1. wurtzite Al0.67Sc0.33N(0001) thin-film capacitor with its top and bottom Mo(110) electrodes shorted together, 8 cation planes thick, ordered alloy with zigzag chains of the rarer cation, bcc Mo strained to fit the film, abrupt single-domain model, at the interface that the polarization points away from: r²SCAN+rVV10 (remark: not checked against measurements) areal density of contacts from the film's Sc to the electrode's Mo 15.7 per nm², shortest length of contacts from the film's Sc to the electrode's Mo 2.74 Å, mean length of contacts from the film's Sc to the electrode's Mo 3.28 Å
2. a shorted capacitor of wurtzite Al0.86Sc0.14N (0001) between Mo(111) electrodes, 8 cation planes thick, ordered alloy with zigzag chains of the rarer cation, bcc Mo strained to fit the film, abrupt single-domain model, at the interface that the polarization points away from: r²SCAN+rVV10 (remark: not checked against measurements; the electrode is strained by up to 5.8%) areal density of contacts from the film's Sc to the electrode's Mo 6.6 per nm², shortest length of contacts from the film's Sc to the electrode's Mo 3.00 Å, mean length of contacts from the film's Sc to the electrode's Mo 3.35 Å